First-principles data

gaseous Zr(vinyl)(NMe2)3⁺, doublet, rearranged, cation of: tris(dimethylamido)(vinyl)zirconium | ωB97X-D3(BJ) | distance between the closest pair of zirconium and carbon atoms 2.178 Å | distance between the closest pair of zirconium and nitrogen atoms 1.997 Å